[GGA-PBE] CuAu-ordered GaP0.5As0.5, neutral P-on-As antisite, 32-atom simulation cell, with respect to the elemental phases: formation energy = -0.16 eV
[GGA-PBEsol] Al3PAsSb [Cm], neutral O interstitial, 36-atom cell, from the pure elements (remark: doubtful): formation energy = -2.37 eV
[GGA-PBEsol] Zn4SeTe3 [Amm2], neutral Te vacancy (site 2 of 2), 32-atom cell, from the pure elements: formation energy = 3.02 eV
[PET-OMat-S+D3(BJ) (machine-learned potential)] TiSiC2 [P3m1, trigonal], neutral Si vacancy, 36-atom simulation cell, with respect to the elemental phases: formation energy = 4.38 eV
[PET-OMAD-S+D3(BJ) (machine-learned potential)] Sn2GeSe6 [C2/m, monoclinic], neutral Ge-on-Se antisite (next to 1 Ge and 2 Sn), 27-atom simulation cell, with respect to the elemental phases: formation energy = 0.57 eV
[PET-OMat-S (machine-learned potential)] Ge2SiN4 [Pm], neutral Si-on-Ge antisite (site 2 of 4), 28-atom cell, from the pure elements: formation energy = -2.60 eV
[r²SCAN] GeS [R3m], neutral Ge vacancy, 32-atom cell, Ge-rich (remark: doubtful: it includes the strain energy of another functional's geometry): formation energy = -0.09 eV
[GGA-PBE] H2NiSO5 [C2/c], neutral Ni interstitial, 36-atom cell, from the pure elements: formation energy = 3.16 eV
[PET-OMat-S (machine-learned potential)] Li2CdZnP2 [R3m, rhombohedral], neutral Zn vacancy, 24-atom simulation cell, with respect to the elemental phases: formation energy = 2.36 eV
[SevenNet-l3i5 (machine-learned potential)] HfZr2CN2 [P3m1, trigonal], neutral N vacancy (next to 3 Hf and 3 Zr), 24-atom simulation cell, with respect to the elemental phases: formation energy = 3.47 eV
[GGA-PBE] BaCuGaP2 [I-4m2], neutral Ga vacancy, 25-atom cell, from the pure elements (remark: doubtful: it includes the strain energy of another functional's geometry): formation energy = 1.29 eV
[r²SCAN+rVV10] ordered RuGe0.25Si0.75 [R3, rhombohedral], neutral interstitial H, 32-atom simulation cell, with respect to the elemental phases (remark: doubtful: it includes the strain energy of another functional's geometry): formation energy = 0.85 eV
[GGA-PBE] ordered Ge0.4Si0.6 [R3m, rhombohedral], neutral Ge vacancy (site 1 of 4), 40-site supercell, μ_Ge at the Ge-rich limit: formation energy = 3.13 eV
[GGA-PBEsol] Sr2AsH [P4/mmm, tetragonal], neutral Sr vacancy, 32-atom simulation cell, with respect to the elemental phases: formation energy = 2.72 eV
[r²SCAN] ordered Sn0.25Si0.75O2 [Immm, orthorhombic], neutral Si vacancy (site 1 of 2), 48-atom simulation cell, with respect to the elemental phases: formation energy = 13.76 eV
[PW91] Pb3Sn2S4Se [Cm, monoclinic], neutral Sn-on-Pb antisite (site 3 of 3), 30-atom simulation cell, with respect to the elemental phases: formation energy = 0.31 eV
[SevenNet-0+D3(BJ) (machine-learned potential)] HfSSe [P3m1, trigonal], neutral Se-on-S antisite, (0001) biaxial strain ε = +1.5%, 27-atom cell, relative to the pure elements: formation energy = 0.48 eV
[r²SCAN] zinc-blende Si0.5Ge0.5, neutral Si vacancy, 54-site supercell, μ_Ge at the Ge-rich limit (remark: doubtful: it includes the strain energy of another functional's geometry): formation energy = 2.75 eV
[PET-OMat-S (machine-learned potential)] ordered Ge0.25Si0.75O2 [Cmmm, orthorhombic], neutral Ge-on-Si antisite (site 1 of 2), 24-atom simulation cell, with respect to the elemental phases: formation energy = 3.21 eV
[SevenNet-l3i5 (machine-learned potential)] iridium(IV) oxide (IrO2) [P42/mnm, tetragonal], neutral O vacancy, 24-site supercell, μ_Ir at the Ir-rich limit: formation energy = 2.44 eV
[SevenNet-l3i5 (machine-learned potential)] BaBrI, neutral I vacancy in a sheet, 36-atom cell, from the pure elements: formation energy = 1.76 eV
[GGA-PBE] chromic fluoride (CrF3) [R-3c, rhombohedral], neutral F vacancy, 32-site supercell, μ_Cr at the Cr-rich limit: formation energy = 0.94 eV
[PET-OMat-S (machine-learned potential)] ordered Ge1.5Si1.5N4 [C2, monoclinic], neutral Ge vacancy (site 2 of 2), 28-atom simulation cell, with respect to the elemental phases: formation energy = 7.98 eV
[r²SCAN] NaTaN2 [R-3m, rhombohedral], neutral N vacancy, 28-atom simulation cell, with respect to the elemental phases: formation energy = 3.50 eV
[MACE-MPA-0 (machine-learned potential)] PtPd3Ni2Si3 [Amm2], neutral Ni vacancy, 36-atom cell, from the pure elements: formation energy = 1.15 eV
[PET-OMAD-S (machine-learned potential)] lacunar spinel GaNb4Se8, neutral Se vacancy (4-fold site), 26-atom simulation cell, with respect to the elemental phases: formation energy = 3.04 eV
[GGA-PBEsol] Ga3PAs2 [Imm2, orthorhombic], neutral P-on-Ga antisite (next to 3 As and 1 P), 30-atom simulation cell, with respect to the elemental phases: formation energy = 2.50 eV
[PET-MAD-S 1.6 (machine-learned potential)] Pd6GeSi2 [P31m], neutral Pd vacancy (11-fold site), 27-atom cell, from the pure elements: formation energy = 1.44 eV
[GGA-PBE] Ge2N2O [Cmc21, orthorhombic], neutral Ge vacancy, 30-atom simulation cell, with respect to the elemental phases: formation energy = 9.50 eV
[PET-OMat-S (machine-learned potential)] HfCoNiSi2 [C2/m, monoclinic], neutral Co-on-Hf antisite, 30-atom simulation cell, with respect to the elemental phases: formation energy = 3.33 eV
[MACE-MPA-0 (machine-learned potential)] Zn2Ga3AlO8 [R-3m, rhombohedral], neutral Al-on-Ga antisite, 28-atom simulation cell, with respect to the elemental phases: formation energy = -2.88 eV
[rVV10] SnGeO2 [P4/nmm], neutral Sn vacancy, 32-atom cell, from the pure elements: formation energy = 3.31 eV